DFT results

According to r2SCAN+rVV10, the (110) surface of YAl in Pm-3m (12.6 Å film) has a surface energy of 1.31 J/m².